Calculated properties

compound	symmetry	theory	calculated smallest direct gap [eV]
Sc4InGaN6	Pm	DFT-PBEsol	1.030